According to SevenNet-0 (machine-learned potential), Ti4NO (I41md) has a formation energy of -1.53 eV atom⁻¹.
According to r²SCAN+D3(BJ)-ATM, an O_i^{0} center in tetragonal Ag5InF8 (I-4) (28-atom supercell, referenced to the pure elements) has a formation energy of 1.88 eV.
According to r2SCAN, a (0001)-oriented surface of trigonal Fe2Ni7 (P-31m) (12.0 Å thick film) has a surface energy per unit area of 2.00 J m-2.
At the HSE06 level, a S_O center (site 4 of 8) in monoclinic Mg3Cd2Zn3O8 (Cm) (1 out of 16) (remark: doubtful: it includes the strain energy of another functional's geometry) shows a substitution energy of 3.08 eV.
At the PBEsol level, a (100)-oriented surface of tetragonal Ti4MoN4 (I4/m) (9.9 Å thick film) shows an E_vac − E_F of 3.10 eV.
According to r2SCAN, tetragonal Ta3Nb4CN6 (I4mm) has a formation energy of -1.06 eV atom⁻¹.
According to r²SCAN+D3(BJ), a Cl_O center in triclinic GaPOS3 (P1) (16.7% Cl-doped) has a total spin moment m_s of the cell of 1 μ_B and a largest local magnetic moment (spin contribution) of 0.258 μ_B.
At the HSE06 level, the (110) surface of Fr2TlAlF6 (Fm-3m) (6.4 Å film) shows a surface energy per unit area of 0.19 J m-2.
According to rVV10, a Bi_Te center (site 3 of 3) in monoclinic Hf2Nb2S5Te3 (Pm) (1 out of 6) has a substitution energy of 1.16 eV.
According to LDA, Ge substituting for Al (next to 4 Ag and 8 Al) in Ag6Al5 (Cm) (1 in 15) (remark: doubtful: it includes the strain energy of another functional's geometry) has a substitution energy of 0.47 eV.
According to PBEsol, a Gd_La center in trigonal La3Pt2CuIn3 (P31m) (1 out of 9) has a substitution energy of -0.06 eV.
According to PBEsol, a Ga_Ge^{0} center in rhombohedral Y8GaGe3Te4 (R-3m) (periodic cell with 32 atoms) has an average DOS within approximately ±0.4 eV of the Fermi level of 0.467 states/eV per atom.
According to rVV10, monoclinic Hf3ZrTiSe10 (Cm) has a formation energy of -1.24 eV atom⁻¹.
At the PBEsol level, a Sn_As center (site 2 of 3) in orthorhombic Ca2TiNi3As4 (C222) (1 out of 12) shows an average DOS within approximately ±0.4 eV of the Fermi level of 0.492 states/eV per atom.
At the mBEEF level, orthorhombic YTaN2O (Pmc2_1) (remark: doubtful: it includes the strain energy of another functional's geometry) shows a formation energy of -2.14 eV atom⁻¹.
At the PBEsol level, the (010) surface of Ag2PdO2 (Immm) (9.0 Å film) shows a theoretical band gap of 0.00 eV.
According to PBEsol+DMFT, F substituting for O in LaCuO3 (R-3c) (1 in 24) has a largest screened d-shell local moment in the paramagnetic phase of 0.160 μ_B and a largest equal-time local magnetic moment of any d shell of 0.951 μ_B.
According to r2SCAN, the (10-11) surface of D024 ZrPd3 (P63/mmc) (9.7 Å film) has an E_vac − E_F of 4.14 eV.
According to LDA, a Si_Ru^{0} center in cubic LiTaRuSi (F-43m) (periodic cell with 32 atoms) has a theoretical energy gap between occupied and unoccupied states of 0.000 eV.
According to HSE03, tetragonal SrCaMg8Ge6 (I4/mmm) has an average DOS within approximately ±0.4 eV of the Fermi level of 0.143 states/eV per atom.
According to rigid-ion Morse (force field), rhombohedral GdCuO2 (R-3m) (remark: doubtful: it relaxed to a cell whose proportions differ from the given one's by over 8%) has a frequency of the lowest Γ-point optical mode (negative values denote imaginary frequencies) of 24.16 cm⁻¹.
According to SevenNet-0 (machine-learned potential), a neutral La vacancy in LaYO3 (P-6m2) (30-atom cell, from the pure elements) has a formation energy of 10.30 eV.
At the HSE03 level, a (11-20)-oriented surface of hexagonal Y2Ni2Te (P-6m2) (6.0 Å thick film) shows an E_vac − E_F of 3.53 eV.
At the r2SCAN level, monoclinic Al25Te2P27 (Cm) (short dopant–dopant distance) shows a closest separation of the Te atom pair of 3.104 Å.